First-principles data

Within optB88-vdW//rev-vdW-DF2, the reaction Ni(dmap)* + H* → Ni* + Hdmap* on Ni/Si-terminated NiSi(010) (axes b < a < c) (Hdmap: 1-dimethylamino-2-propanol, dmap: 1-dimethylamino-2-propoxide) (remark: the same calculation in rev-vdW-DF2 missed its lab check; only an estimate, as no saddle converged) is found to have an E_act vs. separately adsorbed reactants of 1.81 eV.
cyclo[CCH(O)CH₂CH₂CHCHCH₂CH₂](ads) + O(ads) → cyclo[CCH(O)CH₂CH₂CCHCH₂CH₂](ads) + OH(ads) on Rh(100) was studied in optB88-vdW//rev-vdW-DF2 (remark: the same calculation in rev-vdW-DF2 missed its lab check), where its E_act vs. separately adsorbed reactants equals 1.22 eV.
Within optB88-vdW//rev-vdW-DF2, the reaction CH2CHO* + O* → CH2CO* + OH* on Pt(111) (remark: the same calculation in rev-vdW-DF2 missed its lab check) is found to have an E_act vs. separately adsorbed reactants of 1.19 eV.
Within r²SCAN+rVV10//rev-vdW-DF2, the reaction H2* + Cl* → HCl* + H* on Ru/Si-terminated CsCl-type RuSi(110) precovered with 8.2 Cl per nm² (simulation cell of 0.97 nm² in the surface plane) (remark: the same calculation in rev-vdW-DF2 missed its lab check on clean surfaces' barriers; the layer rearranges into a higher form than its reference, and a lower one may exist; the surface itself rearranges; the layer has a lower arrangement that the search missed; the search may have missed a lower arrangement of the layer) is found to have an E_act vs. separately adsorbed reactants of 1.12 eV.
Within RPBE//rev-vdW-DF2, the reaction Cu(dmap)* + H* → Cu* + Hdmap* on Al/Cu-terminated θ-CuAl2(101) (Hdmap: 1-dimethylamino-2-propanol, dmap: 1-dimethylamino-2-propoxide) (remark: the surface itself rearranges; only an estimate, as no saddle converged) is found to have an E_act vs. separately adsorbed reactants of 1.52 eV.
the reaction Ir(MeCp)(chd)* + O* → Ir(chd)* + cyclo[C(CH3)(O)CHCHCHCH]* on Ir(111) precovered with 5.0 O per nm² (1.61 nm² cell, chd: 1,3-cyclohexadiene) was studied in RPBE//rev-vdW-DF2 (remark: the path may rise further; only an estimate, as no saddle converged), where its E_act vs. separately adsorbed reactants equals 2.11 eV.
Within optB88-vdW//rev-vdW-DF2, the reaction Zr(MeCp)2* + H* → Zr(MeCp)* + MeCpH* on Si-terminated ZrSi2(021) (axes c < a < b) (MeCpH: 1-methylcyclopentadiene) (remark: the same calculation in rev-vdW-DF2 missed its lab check; the saddle is only one stage's, and another may be higher; DFT didn't follow the whole path) is found to have an E_act vs. separately adsorbed reactants of 2.17 eV.
Within r²SCAN+rVV10//rev-vdW-DF2, the reaction Ru(PhEt)(chd)* + O* → Ru(PhEt)* + cyclo[CH(O)CH2CH2CHCHCH]* on Ru(0001) precovered with 5.0 O per nm² (1.59 nm² cell, PhEt: ethylbenzene, chd: 1,3-cyclohexadiene) (remark: the same calculation in rev-vdW-DF2 missed its lab check on clean surfaces' barriers; the barrier may be too high, as the path starts above the reactants' lowest state; the path may rise further; only an estimate, as no saddle converged) is found to have an E_act vs. separately adsorbed reactants of 3.06 eV.
Within optB88-vdW//rev-vdW-DF2, the reaction CoH(PF₃)₄* + H* → Co(PF₃)₄* + H₂* on the Co/Si-terminated CoSi₂(110) surface (remark: the same calculation in rev-vdW-DF2 missed its lab check) is found to have an E_act vs. separately adsorbed reactants of 0.65 eV.
the reaction MoH2(EtCp)2* + H* → MoH2(EtCp)* + EtCpH* on Mo(110) precovered with 9.1 H per nm² (1.75 nm² cell, EtCpH: 1-ethylcyclopentadiene) was studied in r²SCAN+rVV10//rev-vdW-DF2 (remark: the same calculation in rev-vdW-DF2 missed its lab check on clean surfaces' barriers; an adsorbate's ring lies on the surface, and has nearly left its metal; the barrier may be too low, as DFT didn't follow the whole path; DFT didn't follow the whole path), where its E_act vs. separately adsorbed reactants equals 3.16 eV.
the reaction NH₃* + Cl* → NH₂* + HCl* on the Si/Ti-terminated Ti₅Si₃(0001) surface was studied in rev-vdW-DF2 (remark: this method missed its lab check; the program warned about an electronic state), where its E_act vs. separately adsorbed reactants equals 2.38 eV.
Within optB88-vdW//rev-vdW-DF2, *RuF₅ + *AlH₂ → *RuF₄ + *AlH₂F on the mixed Al/Ru-terminated RuAl(110) surface (remark: the same calculation in rev-vdW-DF2 missed its lab check; the saddle has no imaginary mode on a rigid slab; a lower minimum lies just before the saddle; the top lies below the separated reactants or products) is found to have an E_act vs. separately adsorbed reactants of -0.15 eV.
Within r²SCAN+rVV10//rev-vdW-DF2, the reaction PtF6* + H* → PtF5* + HF* on Si-terminated PtSi(011) (axes b < a < c) precovered with 2.5 H per nm² (1.58 nm² cell) (remark: the same calculation in rev-vdW-DF2 missed its lab check on clean surfaces' barriers; it may split as it lands; a lower path, on which other bonds change too, may exist; the path may rise further; only an estimate, as no saddle converged; further bonds break past the saddle) is found to have an E_act vs. separately adsorbed reactants of 1.30 eV.
Within optB88-vdW//rev-vdW-DF2, Si₂H₆_ad + I_ad → SiH₃SiH₂_ad + HI_ad on TiSi(210) (Si-terminated, b < c < a) (remark: the same calculation in rev-vdW-DF2 missed its lab check; an adsorbate has partly split; only an estimate, as no saddle converged) is found to have an E_act vs. separately adsorbed reactants of 1.46 eV.
Within rev-vdW-DF2, the reaction Hf(CH₃)* + H* → Hf* + CH₄* on Si-terminated HfSi(210) (axes b < c < a) (remark: this method missed its lab check; the saddle is only one stage's, and another may be higher; a lower minimum lies just before the saddle; DFT didn't follow the whole path) is found to have an E_act vs. separately adsorbed reactants of 0.85 eV.
Within optB88-vdW//rev-vdW-DF2, the elementary step WF₆(ads) + H(ads) → WF₅(ads) + HF(ads) on tetragonal WSi₂(112) (Si termination) precovered with 7.2 H nm⁻² (simulation cell of 1.24 nm² in the surface plane) (remark: the same calculation in rev-vdW-DF2 missed its lab check on clean surfaces' barriers; the layer rearranges into a higher form than its reference, and a lower one may exist; only an estimate, as no saddle converged) is found to have an E_act vs. separately adsorbed reactants of 2.52 eV.
the reaction Al(C2H5)3* + CuCl* → Al(C2H5)3Cl* + Cu* on Al/Cu-terminated η2-CuAl(001) (axes b < c < a) was studied in r²SCAN+rVV10//rev-vdW-DF2 (remark: the same calculation in rev-vdW-DF2 missed its lab check; only an estimate, as no saddle converged), where its E_act vs. separately adsorbed reactants equals 1.08 eV.
Within optB88-vdW//rev-vdW-DF2, the surface step NiCl₂* + B* → NiCl* + BCl* on the (111) face of nickel (remark: the same calculation in rev-vdW-DF2 missed its lab check; the saddle is only one stage's, and another may be higher; a lower path, on which other bonds change too, may exist; DFT didn't follow the whole path) is found to have an E_act vs. separately adsorbed reactants of 0.48 eV.
Within RPBE//rev-vdW-DF2, the reaction of adsorbed Si₃H₈ with adsorbed fluorine to form adsorbed SiH₃SiH₂SiH₂ and adsorbed HF on Si/Ti-terminated C54-TiSi₂(131), with cell axes ordered a < b < c (remark: only an estimate, as no saddle converged; further bonds break past the saddle) is found to have an E_act vs. separately adsorbed reactants of 1.91 eV.
Within r²SCAN+rVV10//rev-vdW-DF2, the reaction MoH2Cp2* + H* → MoHCp2* + H2* on Si-terminated Mo5Si3(110) (remark: the same calculation in rev-vdW-DF2 missed its lab check; a lower path, on which other bonds change too, may exist) is found to have an E_act vs. separately adsorbed reactants of 1.84 eV.
Within rev-vdW-DF2, the reaction Ni(EtCp)* + H* → Ni* + EtCpH* on Al-terminated NiAl(100) (EtCpH: 1-ethylcyclopentadiene) (remark: this method missed its lab check; the saddle is only one stage's, and another may be higher; DFT didn't follow the whole path; the saddle is mainly another motion than the bond's breaking) is found to have an E_act vs. separately adsorbed reactants of 1.82 eV.
the elementary step SiH₄(ads) + I(ads) → SiH₃(ads) + HI(ads) on tetragonal MoSi₂(112) (Si termination) precovered with 5.6 I nm⁻² (simulation cell of 1.24 nm² in the surface plane) was studied in r²SCAN+rVV10//rev-vdW-DF2 (remark: the same calculation in rev-vdW-DF2 missed its lab check on clean surfaces' barriers; the surface itself rearranges; the layer rearranges into a higher form than its reference, and a lower one may exist; the search may have missed a lower arrangement of the layer), where its E_act vs. separately adsorbed reactants equals 1.57 eV.
the reaction ZrCp2Cl2* + AlH3* → ZrCp2Cl* + AlH3Cl* on Al-terminated D023-ZrAl3(110) was studied in optB88-vdW//rev-vdW-DF2 (remark: the same calculation in rev-vdW-DF2 missed its lab check), where its E_act vs. separately adsorbed reactants equals 0.63 eV.
Within rev-vdW-DF2, H transfer from H₂O₂* to dmap*, giving Hdmap* and OOH*, on Cu(111) (Hdmap: 1-dimethylamino-2-propanol, dmap: 1-dimethylamino-2-propoxide) (remark: this method missed its lab check; the top lies below the separated reactants or products) is found to have an E_act vs. separately adsorbed reactants of 0.13 eV.